Computed values

r2SCAN+U+rVV10 run on Cl8 Cu1 Fe2 in #12 finished: mean Cu Bader volume = 10.5 Å^3, mean Fe Bader volume = 11.1 Å^3, mean Cl Bader volume = 29.8 Å^3
r2SCAN+rVV10 run on C₁₄H₁₄CoN₈O₂ in #14 finished: mean Co Bader volume = 9.2 Å^3, mean C Bader volume = 9.7 Å^3, mean O Bader volume = 18.4 Å^3, mean N Bader volume = 12.8 Å^3, mean H Bader volume = 5.9 Å^3
r2SCAN+U run on Cl9 Li2 Np1 Rb3 in #164 finished: mean Rb Bader volume = 29.9 Å^3, mean Li Bader volume = 3.8 Å^3, mean Np Bader volume = 18.0 Å^3, mean Cl Bader volume = 34.1 Å^3
r²SCAN run on Ca2Pd4Sn3 in Cmce finished: mean Ca Bader volume = 14.1 Å^3, mean Pd Bader volume = 22.6 Å^3, mean Sn Bader volume = 22.6 Å^3
r²SCAN run on B2 Co2 Zr1 in #139 finished: mean Zr Bader volume = 11.7 Å^3, mean Co Bader volume = 10.5 Å^3, mean B Bader volume = 9.1 Å^3
r²SCAN run on Cs1 In1 K2 O3 in #12 finished: mean Cs Bader volume = 34.4 Å^3, mean K Bader volume = 21.0 Å^3, mean In Bader volume = 16.6 Å^3, mean O Bader volume = 19.9 Å^3
r²SCAN run on Ta1 Zn6 Zr2 in #191 finished: mean Zr Bader volume = 15.3 Å^3, mean Ta Bader volume = 17.4 Å^3, mean Zn Bader volume = 16.4 Å^3
r²SCAN run on Zr6GaBi in Pm-3 finished: mean Zr Bader volume = 19.9 Å^3, mean Ga Bader volume = 25.8 Å^3, mean Bi Bader volume = 30.8 Å^3